Compound	Space group	System	Theory	Remark	Work function [eV]
NbPt5V4(1 1 0) surface	P4/mmm, no. 123	7.6 Å slab	r2SCAN+SOC	-	4.74
Al2Nb2Ti3(0001) surface	R-3m, no. 166	20.0 Å slab	DFT-r2SCAN	-	3.09
Au4In3Pd2	-	(001) thin film, ~8 Å thick, indexed on the ordered crystal's axes	DFT-PBEsol	-	4.70
Fe2NbTi3(1 1 0) surface	P4/mmm, no. 123	10.4 Å slab	DFT-HSE06	-	4.32
Ag2Au8Cr(0 0 1) surface	P-1, no. 2	7.6 Å slab	DFT-r2SCAN	not the ground state	4.77
GeSi5W3(1 1 0) surface	I4mm, no. 107	6.8 Å slab	optB88-vdW	-	4.55
NY2(11-20) surface	R-3m, no. 166	8.7 Å slab	DFT-r2SCAN	-	3.13
InZnZr4(1 1 0) surface	C2/m, no. 12	10.9 Å slab	DFT-HSE06	-	3.70
CrB-type GeY(1 1 0) surface	-	3.9 Å slab	mBEEF	-	2.62
YScCu	P4/nmm	(101) surface, 11.1 Å film	DFT (LDA)	-	2.96
Au4CuGa(0 1 0) surface	Cmmm, no. 65	5.4 Å slab	DFT-HSE06	doubtful: the k-mesh, or the interpolation on it, may be too coarse	4.60
O3Ti2	-	(11-20) thin film, ≈8 Å thick, O → S substitution at the outermost O sites	DFT (LDA)	-	5.15
Fe5Ni3PdPt(0 1 0) surface	Amm2, no. 38	7.2 Å slab	DFT-PBEsol	-	4.79
Al3RhRu2(1 1 0) surface	P4/mmm, no. 123	4.2 Å slab	WC	-	4.71
InSn	I41/amd	(110) surface, 8.6 Å film	DFT-HSE06	-	3.82
Li2Nb2SSe3(11-20) surface	P3m1, no. 156	3.4 Å slab	r2SCAN+D3(BJ)-ATM	doubtful	4.76